* a free-standing (101) film of 2 cation layers cut from tetragonal (P42/nmc) Hf0.5Zr0.5O2, indexed on a 3.6 × 3.6 × 5.2 Å cell, Hf and Zr in alternate planes, bare: r²SCAN+rVV10 (remark: not checked against measurements) ⟨q_Bader⟩ of cations in cation layer 1 (numbered from the higher-E_vac side) 2.67 e, ⟨q_Bader⟩ of cations in cation layer 2 (numbered from the higher-E_vac side) 2.67 e
* unsupported (101) nanosheet comprising 5 cationic layers of m-HfO2 (P21/c), adsorbate-free: r²SCAN+rVV10 (remark: not checked against measurements) ⟨q_Bader⟩ of cations in cation layer 1 (numbered from the higher-E_vac side) 2.56 e, ⟨q_Bader⟩ of cations in cation layer 2 (numbered from the higher-E_vac side) 2.63 e, ⟨q_Bader⟩ of cations in cation layer 3 (numbered from the higher-E_vac side) 2.65 e, ⟨q_Bader⟩ of cations in cation layer 4 (numbered from the higher-E_vac side) 2.64 e, ⟨q_Bader⟩ of cations in cation layer 5 (numbered from the higher-E_vac side) 2.55 e